DFT results

elementary step *Al(N(CH₃)₂) → *Al + *N(CH₃)₂ on the Al termination of Al₃Ta(110); harmonic transition-state theory on RPBE//rev-vdW-DF2; base-10 logarithm of the forward reaction rate constant in s⁻¹ at 200 °C 11.2; base-10 logarithm of the forward reaction rate constant in s⁻¹ at 300 °C 11.7; base-10 logarithm of the forward reaction rate constant in s⁻¹ at 400 °C 12.0; log10 of the reverse reaction rate per site in s⁻¹ at unit coverages and 300 °C 7.7
Mo(HF)(NH)F₃ adsorbed on the Mo/N-terminated (001) surface of β-Mo₂N; rev-vdW-DF2; net Bader charge of the adsorbate -1.31 e; adsorption-induced work function shift Δφ for a surface area of 1.08 nm² per adsorbate -0.03 eV; highest harmonic wavenumber of the adsorbate 3560 1/cm
a C dangling bond (backed by three C, a C on a Si site of the top layer) near the interface of SiO2 on the polar faces of 4H-SiC (model 4), 0.9 Å into the 4H-SiC from interface 1, the Si face, (0001), of 4H-SiC against SiO2, total charge 0, reaction: C• + HF → C-F + H; r²SCAN+rVV10 (remark: one path at one site in one model; not checked against measurements); EIS − E(DB⁰) − E(HF, gas) -0.43 eV; ΔETS vs. DB⁰ + HF(g) 2.01 eV; energy of the final state with respect to the neutral dangling bond plus free HF 1.24 eV; total-energy change from separated reactants to separated products 1.34 eV
gaseous SiFBr⁻, doublet, anion of: bromofluorosilylene; ωB97X-D3(BJ); R_Si–F 1.675 Å; R_Si–Br 2.427 Å; ∠Br–Si–F 97 degrees
N_O in a-InGaZnO₄, charge 0, with N bonded to Zn at 1.93 Å, Ga at 1.99 Å, In at 2.13 Å; r2SCAN (remark: a learned potential made the glass); net charge on that N (Bader partitioning) -1.17 e
Al,Ce-codoped t-Hf₀.₅Zr₀.₅O₂ (P42/nmc) with 6.25% Al and 3.12% Ce on the cation sublattice and 1.56% of O sites vacant for charge compensation, cell and ions relaxed to zero stress, single Zr₁₅Hf₁₄Al₂CeO₆₃ SQS cell; HSE06 (remark: not checked against measurements; the tetragonal cell is distorted, and is tetragonal only on average); pseudocubic lattice parameter, shortest axis 5.067 Å; intermediate pseudo-cubic cell parameter 5.091 Å; longest edge of the pseudocubic cell 5.214 Å
am-SiO₂ with a surface F concentration of 4.1 at./nm², O atom (in C2H4O; bonded to C, and to Si of the surface) of reacted MeCHO (inserted into a surface Si-O bond), adsorbed at an areal density of 0.69/nm²; PBEsol ΔSCF on r²SCAN+rVV10 geometries (remark: not checked against measurements; one small patch, and a learned potential made the glass; the surface is metastable, as it has a lower form; other products may be lower); core-level O 1s binding-energy shift (relative to O bonded to C in gaseous MeCHO) -0.08 eV
gaseous HCOCl⁺, doublet, cation of: formyl chloride; ωB97X-D3(BJ); unpaired spin population on hydrogen from Hirshfeld analysis 0.06; unpaired spin population on chlorine from Hirshfeld analysis 0.09
alpha-AlF₃ (011̄2) slab with one surplus AlF₃ formula unit on the surface, reaction Al* + 3 F* + 2 Zn(C2H5)2(g) → AlF(C2H5)2(g) + 2 ZnF(C2H5)(g) at the added Al atom (originally bonded to 5 F), 1.92 nm² surface cell; HSE06-D3(BJ)//r²SCAN+rVV10 (remark: r2SCAN+rVV10 missed its lab check on which materials etch); overall energy of reaction per atom etched 4.50 eV
N on O's site in a stack of amorphous SiO2 between Mo(110) electrodes with 1.8 more O per nm², 8.9 Å from the electrode's outer plane at interface 1, in the amorphous SiO2, at a site bonded to 2 Si, 8.9×10¹³ per cm²; HSE06 (remark: one site in one model); defect charge state with EF aligned to the electrode Fermi level -1 e; ΔN_Bader of the electrode due to the defect (positive for electrons gained) -0.45; nearest-neighbor distance of the N atom, to Si 1.6 Å; Bader effective charge of the N atom (negative = electrons gained) -2.33 e
gaseous Ru(CO)(NH3), name: ammine(carbonyl)ruthenium; ωB97M-V//ωB97X-D3(BJ) (remark: the singlet is spin-contaminated, so the true gap is probably about twice this); singlet–triplet electronic energy gap (ES − ET) 0.30 eV
rock-salt Al₀.₆₇Sc₀.₃₃N doped with 16.7 at.% Ga (cation basis), cell and ions relaxed to zero stress, single Al₂₄Sc₁₆Ga₈N₄₈ SQS cell; HSE06 on r²SCAN+rVV10 geometries (remark: not checked against measurements); ΔEv relative to wurtzite (anion alignment) 0.99 eV; ΔEc relative to wurtzite (anion-aligned) -0.90 eV
N4 Si3 [P6₃/m], cleavage through a sheet of interstitial H in the (10-10) plane, β-Si₃N₄ prototype, Γ_H = 4.53 nm⁻² or 1 per primitive cell of the fracture plane, cell charge q = 0, fracture through the 1.24 Å interlayer gap, two Si-terminated faces; r2SCAN (remark: not checked against measurements; may depend on the slab's thickness); change in relaxed cleavage energy per hydrogen atom (energy of segregation from the crystal to the cleaved surface, negative means embrittlement) -4.61 eV; relaxed (W_sep − W_sep,pure)/W_sep,pure -67.9 %; relaxed work of separation W_sep (both surfaces combined) 1.582 J/m^2
CHNH adsorbed on Si-terminated IrSi(011) (axes b < a < c); rev-vdW-DF2 (remark: this method missed its lab check); formation energy (gas-phase references: CH₄, NH₃, H₂) 0.85 eV
diamond cubic Si [Fd3̄m], tantalum interstitial defect (Taᵢ), ground-state configuration in each charge state; HSE06; formation energy change ΔE_form of the defect in charge state 0 for a -1.5% hydrostatic change in cell volume 61 meV; formation energy change ΔE_form of the defect in charge state 0 for a +1.5% hydrostatic change in cell volume -56 meV; change in defect formation energy at -2% biaxial strain in the (001) plane, most favorable orientation, charge state 0 81 meV; change in defect formation energy at +2% biaxial strain in the (001) plane, most favorable orientation, charge state 0 -109 meV; ΔE_form (-1% strain, uniaxial stress ∥ [110], q = 0, most stable orientation) 14 meV; ΔE_form (+1% strain, uniaxial stress ∥ [110], q = 0, most stable orientation) -34 meV
electron-induced dipolar dissociation of gaseous SiHFBr₂ into H⁻ and SiFBr₂⁺; B2GP-PLYP-D3(BJ)//ωB97X-D3(BJ) (remark: not checked against measurements); thermodynamic threshold energy at 0 K 11.17 eV
gas-phase dissociative electron attachment e⁻ + SiH2(OEt) → SiH(OEt)⁻ + H; ωB97M-V//ωB97X-D3(BJ) (remark: not checked against measurements); thermodynamic threshold energy at 0 K 1.91 eV
Pt [Fm3̄m], free-standing 1.72 nm diameter [110] nanowire, 43 atoms/cell, 300 K, I ∥ wire axis; PBEsol + non-self-consistent spin-orbit coupling (remark: not checked against measurements; the k-mesh may miscount a channel); ballistic electrical conductance for a chemical potential shift of -0.2 eV 35.5 G₀; ballistic electrical conductance for a chemical potential shift of -0.1 eV 37.3 G₀; ballistic electrical conductance for a chemical potential shift of +0.1 eV 33.6 G₀; ballistic electrical conductance for a chemical potential shift of +0.2 eV 30.5 G₀
AlH₃ on Ir(111); RPBE//rev-vdW-DF2 (remark: the same calculation in rev-vdW-DF2 missed its lab check; a bond is so stretched that an adsorbate may be little more than its pieces); adsorbate binding energy (negative = attractive) -3.64 eV; formation energy relative to Al(s) and H₂(g) -2.34 eV
NaCl-type GaN with 16.7% Mg and 16.7% Zr substitution on the cation sublattice, cell and ions relaxed to zero stress, single Ga₃₂Mg₈Zr₈N₄₈ SQS cell; r²SCAN+rVV10 (remark: not checked against measurements); unit-cell edge length a 4.313 Å
gas-phase dissociative electron attachment e⁻ + GeH3(OtBu) → GeH2(OtBu)⁻ + H; ωB97M-V//ωB97X-D3(BJ) (remark: not checked against measurements); thermodynamic threshold energy at 0 K 1.64 eV
slab model of the orthorhombic Pca21 ZrO₂ (001) surface (free-standing, 6 cation layers), Ps along c, 1×2 surface mesh, O²⁻ added to and removed from the positive and negative faces respectively, 1 each per 53 Å² cell; r²SCAN on r²SCAN+rVV10 geometries (remark: not checked against measurements); specific surface energy (mean of both faces) 1.87 J/m^2; E_rel (reference: bulk monoclinic P21/c) 569.2 meV per cation; bulk energy difference ΔE, parent phase minus monoclinic (P21/c) phase 50.0 meV per cation; vacuum level step across the film (positive-polarization side minus negative-polarization side) -0.61 eV
P42/nmc-phase Hf₀.₇₅Zr₀.₂₅O₂ whose cation sites are 6.25% La and whose O sites are 1.56% vacant, the vacancies compensating the dopant, cell and ions relaxed to zero stress, single Hf₂₃Zr₇La₂O₆₃ SQS cell; r2SCAN (remark: not checked against measurements; the tetragonal cell is distorted, and is tetragonal only on average); pseudocubic lattice parameter, shortest axis 5.124 Å; intermediate pseudo-cubic cell parameter 5.130 Å; longest edge of the pseudocubic cell 5.201 Å
rhombohedral YOF [R-3m], Si on O's site; r2SCAN; number of singly occupied orbitals in the +6 charge state 0.0; number of singly occupied orbitals in the +2 charge state 0.0; number of singly occupied orbitals in the +1 charge state 1; number of singly occupied orbitals in the 0 charge state 0.0; number of singly occupied orbitals in the -1 charge state 1; number of singly occupied orbitals in the -2 charge state 0.0